DFT results

Crystal  Space group  System  Theory  EA [eV]
ZnHg₄Se₂Te₃(100) surface  Imm2  4.4 Å thick  PBEsol  4.06